First-principles data

crystal; space group; functional; result
VCo3Ni4; #139; r2SCAN; net magnetic moment 0.69 μB/atom
BaFeTe3; #14; r2SCAN; calculated least direct gap 0.10 eV
double perovskite Ca2CrOsO6; -; r2SCAN+U; "shear modulus 97 GPa; Young's modulus 248 GPa"
KFeO2; Pna21; r2SCAN+U; calculated band gap 3.63 eV
BaMoAgP3; P-1; r2SCAN; formation energy -0.65 eV/atom
Sc3RhO6; #206; r2SCAN+rVV10; formation energy -3.15 eV/atom
FePt6Cu; #225; r2SCAN; "density 18.41 g/cm³; energy above competing phases 16 meV/atom; cohesive energy 5.54 eV/atom; states at Fermi level 0.83 per eV per atom"
Lu2ZnO4; #62; r2SCAN; "density 8.54 g/cm³; energy above competing phases 44 meV/atom; cohesive energy 6.25 eV/atom"
Ba2La2NiAs4; P21/m; r2SCAN; volume 30.1 Å³/atom
Cs4Al4Si19; R3c; LAK; "density 3.19 g/cm³; energy above competing phases 4 meV/atom"
VMn3Al2; #164; r2SCAN; volume 14.1 Å³/atom
SrInRuO5; #19; r2SCAN; energy above competing phases 33 meV/atom